{"compound": "isolated Ru adatom on Cu(100) whose top layer contains Au at a fraction of 1/4", "method": "RPBE", "remark": "not checked against measurements; the adatom is metastable, as it's lower once it enters or rearranges the surface; the added element's arrangement is assumed", "hopping diffusion barrier in the easiest direction [eV]": 0.651, "barrier for exchange with a surface atom [eV]": 0.340}